Simulation summary

At the r²SCAN level, Sc3B5As7P (#6) (remark: doubtful: it includes the strain energy of another functional's geometry) shows a ΔE_mix vs. Pm Sc3B5As8 and Pm Sc3B5P8 of 4.033 meV/atom.